titanium trialuminide [I4/mmm, No. 139], Be diffusion via vacancies, on Al's site, paired with a vacancy of Al / r2SCAN (remark: not checked against measurements; the host rearranges differently round the pair and the lone vacancy; in the lowest pair an atom of Ti has filled the Al vacancy and left its own site empty) / binding energy of the solute–vacancy pair (positive values mean binding) 0.11 eV
heavily doped GaAs (F-43m) with 3.12% substitution of Ga by Zr ([Zr] = 6.9×10²⁰ cm⁻³), periodic array of neutral dopants, at the undoped r2SCAN lattice, no spin-orbit coupling / TASK on r2SCAN geometries (remark: not checked against measurements) / root-mean-square matrix element for electron scattering by dopants, multiplied by the cell volume, at wavevector transfer 0.96 Å⁻¹ and 0.42 eV from the band edge 50 eV Å³
oxygen vacancy (V_O) in amorphous indium scandium oxide with In:Sc = 5:1, 9 sampled sites that can trap electrons, Fermi level at the conduction band minimum / HSE06 (relaxed in HSE06) (remark: a learned potential made the glass; not checked against measurements) / fraction of sites with stable charge state +2 78 % / fraction of sites with stable charge state 0 22 %
SiH3N(CH3)2 adsorbed on Si-terminated NiSi2(111) precovered with 5.2 CH2CHCH2 per nm², 1.15 nm² cell / RPBE//rev-vdW-DF2 (remark: the same calculation in rev-vdW-DF2 missed its lab check on clean surfaces; the surface itself rearranges; the layer has a lower arrangement that the search missed; the search may have missed a lower arrangement of the layer; it binds differently on the clean surface) / shift in adsorption energy vs. the clean surface (positive if weaker) 0.07 eV